Simulation summary

Task: estimate the r2SCAN result for YScCu2Sn (space group No. 136) (no spin).
Answer: calculated band gap 0.00 eV

Task: estimate the PBE result for Zr2Ni2GaSb (space group No. 115).
Answer: magnetic moment 0.00 μB per atom

Q: What does r2SCAN give for Y3Zn3N5 (space group R3m)?
A: The volume is 13.2 Å³ per atom.

Q: What does r2SCAN+rVV10 give for LaAgCd2Te4 (space group No. 156)?
A: The volume is 34.2 Å³ per atom.

Q: What does r2SCAN give for GeReO4 (space group No. 13)?
A: The shear modulus is 135.8 GPa and the Young's modulus is 345 GPa.

Q: What does r2SCAN+U give for LiCr2F6 (space group No. 150)?
A: The largest atomic moment is 3.15 μB, the magnetisation is 0.57 T and the lead of parallel spins over the best other order is -2 meV per magnetic atom.

Task: estimate the r2SCAN+rVV10 result for HgAsP (space group R3).
Answer: magnetic moment 0.00 μB per atom

Task: estimate the r2SCAN result for TlTiF4 (space group No. 74).
Answer: volume 17.7 Å³ per atom

Q: What does PBEsol give for Lu2Sc2Co (space group No. 57)?
A: The density is 7.55 g/cm³ and the states at Fermi level is 1.57 per eV per atom.

Q: What does r2SCAN give for Mn2TlSbTe (space group P4/nmm)?
A: The volume is 29.4 Å³ per atom.

Task: estimate the r2SCAN result for LuYAu2Si2 (space group No. 187).
Answer: bulk modulus 106 GPa

Q: What does r2SCAN give for KNb2CTe2 (space group No. 164)?
A: The formation energy is -0.58 eV per atom.